{"compound": "SnSiO4", "space_group": "P63mc", "method": "SCAN", "remark": "doubtful", "hole mass (harmonic mean over directions) [m_e]": 2.820}
{"compound": "rhombohedral BTO", "system": "+2% (0001) biaxial strain", "method": "AM05", "hole mass (harmonic mean over directions) [m_e]": 1.361, "energy relative to the unstrained cell [meV/atom]": 8.700, "mean in-plane stress, positive in tension [GPa]": 5.404}
{"compound": "orthorhombic Cd₃Pb₅O₈ (cadmium lead oxide)", "space_group": "Imm2", "method": "PBE+D3(BJ)", "remark": "doubtful", "hole mass (harmonic mean over directions) [m_e]": 2.548}
{"compound": "orthorhombic lithium indium selenide", "system": "-3% (010) biaxial strain", "method": "r²SCAN+rVV10", "hole mass (harmonic mean over directions) [m_e]": 0.521, "energy relative to the unstrained cell [meV/atom]": 8.126, "mean in-plane stress, positive in tension [GPa]": -1.550}